First-principles data

When F in place of one Al atom 5.8 Å below the Al-terminated RuAl(100) surface is calculated with BEEF-vdW on rescaled rev-vdW-DF2 geometries (remark: the same calculation in rev-vdW-DF2 missed its lab check on pure metals), the substitution energy (F taken from gaseous HF minus ½ H2, Al returned to solid Al) is 5.79 eV.

When one S atom filling a monovacancy 4.6 Å beneath the W(100) surface is calculated with RPBE on rescaled rev-vdW-DF2 geometries (remark: the same calculation in rev-vdW-DF2 missed its lab check on pure metals), the substitution energy (S taken from gaseous H2S minus H2, W returned to solid W) is 3.29 eV.

When O in place of one Ni atom 0.7 Å below the Si-terminated NiSi2(111) surface (O relaxes off the site) is calculated with RPBE on rescaled rev-vdW-DF2 geometries (remark: the same calculation in rev-vdW-DF2 missed its lab check on pure metals), the substitution energy (O taken from gaseous H2O minus H2, Ni returned to ferromagnetic solid Ni) is 1.62 eV and the segregation energy (from the like site 3.8 Å deep, negative if this site is favored) is -0.99 eV.

We ran rev-vdW-DF2 on one Zn atom in Ir(100) (substitutional site, top surface layer) (remark: this method missed its lab check on pure metals; the real surface reconstructs, unlike this one) and found that its substitution energy (Zn taken from solid Zn, Ir returned to solid Ir) is -0.92 eV and its segregation energy (from the like site 3.8 Å deep, negative if this site is favored) is -0.98 eV.

We ran rev-vdW-DF2 on Ta_W in WSi2(112) (tetragonal, Si-terminated, site depth 5.1 Å) (remark: this method missed its lab check on pure metals) and found that its substitution energy (Ta taken from solid Ta, W returned to solid W) is -0.08 eV.

When O_Al in Al3Ti(110) (Al-terminated, top-plane site) (oxygen relaxes away from the ideal site) is calculated with r²SCAN+rVV10 on rescaled rev-vdW-DF2 geometries (remark: the same calculation in rev-vdW-DF2 missed its lab check on pure metals), the substitution energy (O taken from gaseous H2O minus H2, Al returned to solid Al) is -0.37 eV and the segregation energy (from the like site 5.4 Å deep, negative if this site is favored) is -2.01 eV.

When the Sn_Rh defect 4.3 Å beneath the Al/Rh-terminated (110) surface of RhAl is calculated with rev-vdW-DF2 (remark: this method missed its lab check on pure metals), the substitution energy (Sn taken from solid α-Sn, Rh returned to solid Rh) is 4.43 eV.

When a single Br-for-Ni substitution (site depth 4.4 Å) in Ni-terminated δ-Ni2Si(100) (indexed with b < a < c) is calculated with rev-vdW-DF2 (remark: this method missed its lab check on pure metals; the clean slab may be magnetic; metastable, as a structure with a displaced host atom lies over 1 eV lower), the substitution energy (Br taken from gaseous HBr minus ½ H2, Ni returned to ferromagnetic solid Ni) is 5.14 eV.

We ran r²SCAN+rVV10 on rescaled rev-vdW-DF2 geometries on Zn in place of one Nb atom 1.2 Å below the Si-terminated NbSi2(10-12) surface (remark: the same calculation in rev-vdW-DF2 missed its lab check on pure metals) and found that its substitution energy (Zn taken from solid Zn, Nb returned to solid Nb) is 2.09 eV and its segregation energy (from the like site 4.1 Å deep, negative if this site is favored) is -1.83 eV.

When Ga in place of one Co atom in the top plane of the ferromagnetic Co(0001) surface is calculated with r²SCAN+rVV10 on rescaled rev-vdW-DF2 geometries (remark: the same calculation in rev-vdW-DF2 missed its lab check on pure metals), the substitution energy (Ga taken from gaseous GaH3 minus 3/2 H2, Co returned to ferromagnetic solid Co) is -2.65 eV and the segregation energy (from the like site 4.0 Å deep, negative if this site is favored) is -0.85 eV.

We ran DFT (r2SCAN) on Mg substituting for Ta in amorphous Ta4N5 (average over sites) (remark: not checked against measurements; a learned potential made the glass) and found that its substitution energy (against bulk Mg and bulk Ta) is 0.11 eV.

We ran r²SCAN+rVV10 on rescaled rev-vdW-DF2 geometries on one Cu atom filling a single Al vacancy 2.5 Å beneath the Al/Sc-terminated (111) facet of Al3Sc (remark: the same calculation in rev-vdW-DF2 missed its lab check on pure metals) and found that its substitution energy (Cu taken from solid Cu, Al returned to solid Al) is 0.56 eV and its segregation energy (from the like site 4.9 Å deep, negative if this site is favored) is 0.18 eV.

When Au substituting for Ti in amorphous TiN (average over sites) is calculated with RPBE on r²SCAN geometries (remark: not checked against measurements; a learned potential made the glass), the substitution energy (against bulk Au and bulk Ti) is 3.88 eV.

We ran rev-vdW-DF2 on Ti_Mo in MoSi2(112) (tetragonal, Si-terminated, site depth 3.1 Å) (remark: this method missed its lab check on pure metals) and found that its substitution energy (Ti taken from solid Ti, Mo returned to solid Mo) is 0.27 eV and its segregation energy (from the like site 5.0 Å deep, negative if this site is favored) is -0.08 eV.

We ran r²SCAN+rVV10 on rescaled rev-vdW-DF2 geometries on one Mo atom filling a monovacancy 3.7 Å beneath the Cu(110) surface (remark: the same calculation in rev-vdW-DF2 missed its lab check on pure metals) and found that its substitution energy (Mo taken from solid Mo, Cu returned to solid Cu) is 1.89 eV.

When Cu-substituted ZrSi2(021) (Si-terminated, one Si → Cu, site depth 5.6 Å) (axes c < a < b) is calculated with r²SCAN+rVV10 on rescaled rev-vdW-DF2 geometries (remark: the same calculation in rev-vdW-DF2 missed its lab check on pure metals; run without spin, though it may be magnetic), the substitution energy (Cu taken from solid Cu, Si returned to solid Si) is 0.93 eV.

When a single I_Si defect in the first atomic layer of Co/Si-terminated CoSi(100) (iodine relaxes away from the ideal site) is calculated with BEEF-vdW on rescaled rev-vdW-DF2 geometries (remark: the same calculation in rev-vdW-DF2 missed its lab check on pure metals; the clean slab may be magnetic), the substitution energy (I taken from gaseous HI minus ½ H2, Si returned to solid Si) is -0.23 eV.

We ran rev-vdW-DF2 on one Mo atom filling a single Al vacancy 2.1 Å beneath the Al/Ni-terminated (110) facet of NiAl (remark: this method missed its lab check on pure metals) and found that its substitution energy (Mo taken from solid Mo, Al returned to solid Al) is 1.93 eV and its segregation energy (from the like site 4.2 Å deep, negative if this site is favored) is -0.38 eV.

When F in place of one Si atom 5.4 Å below the Sc-terminated ScSi(010) surface (axes c < a < b, F relaxes off the site) is calculated with BEEF-vdW on rescaled rev-vdW-DF2 geometries (remark: the same calculation in rev-vdW-DF2 missed its lab check on pure metals), the substitution energy (F taken from gaseous HF minus ½ H2, Si returned to solid Si) is 0.33 eV.

We ran r²SCAN+rVV10 on rescaled rev-vdW-DF2 geometries on Pt in place of one Ru atom 0.8 Å below the stepped Ru(10-15) surface (remark: the same calculation in rev-vdW-DF2 missed its lab check on pure metals) and found that its substitution energy (Pt taken from solid Pt, Ru returned to solid Ru) is -0.55 eV and its segregation energy (from the like site 3.9 Å deep, negative if this site is favored) is -0.51 eV.

We ran BEEF-vdW on rescaled rev-vdW-DF2 geometries on substitutional F at a lattice site 4.0 Å below the ferromagnetic Ni(111) surface (remark: the same calculation in rev-vdW-DF2 missed its lab check on pure metals) and found that its substitution energy (F taken from gaseous HF minus ½ H2, Ni returned to ferromagnetic solid Ni) is 2.93 eV.

We ran rev-vdW-DF2 on one Ag atom in Pd(100) (substitutional site, top surface layer) (remark: this method missed its lab check on pure metals) and found that its substitution energy (Ag taken from solid Ag, Pd returned to solid Pd) is -0.40 eV and its segregation energy (from the like site 3.9 Å deep, negative if this site is favored) is -0.39 eV.

When Si in place of one Ti atom 0.6 Å below the Si/Ti-terminated C54-TiSi2(131) surface (unit cell with a < b < c) is calculated with BEEF-vdW on rescaled rev-vdW-DF2 geometries (remark: the same calculation in rev-vdW-DF2 missed its lab check on pure metals; metastable, as a structure with a displaced host atom lies lower), the substitution energy (Si taken from solid Si, Ti returned to solid Ti) is 2.73 eV and the segregation energy (from the like site 4.6 Å deep, negative if this site is favored) is -1.12 eV.

We ran PBEsol on r²SCAN geometries on Ir substituting for Zr in amorphous Ni50Zr50 (average over sites) (remark: not checked against measurements; a learned potential made the glass; only 2 sites gave a value) and found that its substitution energy (against bulk Ir and bulk Zr) is -0.71 eV.

We ran RPBE on rescaled rev-vdW-DF2 geometries on Ru in place of one N atom in the top plane of the TiN(100) surface (Ru relaxes off the site) (remark: the same calculation in rev-vdW-DF2 missed its lab check on pure metals) and found that its substitution energy (Ru taken from solid Ru, N returned to gaseous NH3 minus 3/2 H2) is 2.67 eV and its segregation energy (from the like site 4.3 Å deep, negative if this site is favored) is -4.03 eV.

When Ga in place of one Co atom 0.7 Å below the Si-terminated CoSi2(111) surface (Ga relaxes off the site) is calculated with RPBE on rescaled rev-vdW-DF2 geometries (remark: the same calculation in rev-vdW-DF2 missed its lab check on pure metals; the thin clean slab is slightly more stable with its upper planes slid), the substitution energy (Ga taken from gaseous GaH3 minus 3/2 H2, Co returned to ferromagnetic solid Co) is -0.16 eV and the segregation energy (from the like site 3.8 Å deep, negative if this site is favored) is -1.28 eV.

When W in place of one Mo atom 1.5 Å below the Si-terminated Mo3Si(110) surface is calculated with RPBE on rescaled rev-vdW-DF2 geometries (remark: the same calculation in rev-vdW-DF2 missed its lab check on pure metals), the substitution energy (W taken from solid W, Mo returned to solid Mo) is 0.31 eV and the segregation energy (from the like site 4.1 Å deep, negative if this site is favored) is -0.04 eV.

When substitutional W at the Ti site 4.2 Å below the Al-terminated γ-TiAl(110) surface (Miller indices refer to the four-atom cell) is calculated with BEEF-vdW on rescaled rev-vdW-DF2 geometries (remark: the same calculation in rev-vdW-DF2 missed its lab check on pure metals), the substitution energy (W taken from solid W, Ti returned to solid Ti) is 0.66 eV.

When one zinc atom incorporated on the tantalum sublattice of TaSi2 at 4.2 Å below the silicon-terminated (10-12) face is calculated with r²SCAN+rVV10 on rescaled rev-vdW-DF2 geometries (remark: the same calculation in rev-vdW-DF2 missed its lab check on pure metals), the substitution energy (Zn taken from solid Zn, Ta returned to solid Ta) is 3.96 eV.

When Si substituting for Ti in amorphous TiSi (average over sites) is calculated with PBEsol on r²SCAN geometries (remark: not checked against measurements; a learned potential made the glass), the substitution energy (against bulk Si and bulk Ti) is 1.36 eV.

When In-substituted PtSi(011) (Si-terminated, one Si → In, site depth 3.1 Å) (indexed with b < a < c) is calculated with BEEF-vdW on rescaled rev-vdW-DF2 geometries (remark: the same calculation in rev-vdW-DF2 missed its lab check on pure metals), the substitution energy (In taken from gaseous InH3 minus 3/2 H2, Si returned to solid Si) is -1.39 eV and the segregation energy (from the like site 5.1 Å deep, negative if this site is favored) is -0.05 eV.

When one Br atom filling a single Ni vacancy 3.3 Å beneath the Ni/Si-terminated (010) facet of NiSi (indexed with b < a < c) is calculated with r²SCAN+rVV10 on rescaled rev-vdW-DF2 geometries (remark: the same calculation in rev-vdW-DF2 missed its lab check on pure metals; metastable, as a structure with a displaced host atom lies lower), the substitution energy (Br taken from gaseous HBr minus ½ H2, Ni returned to ferromagnetic solid Ni) is 5.67 eV.